Q: What does DFT-r2SCAN give for monoclinic Ba$_{2}$AgAl$_{2}$ (C2/c, no. 15)?
A: The shear modulus G is 14.6 GPa, the Young's modulus (Y) is 38.0 GPa, the Poisson ratio is 0.30, the density ρ is 4.61 g/cm^3, the bulk modulus of elasticity is 31.5 GPa and the A^U is 2.6.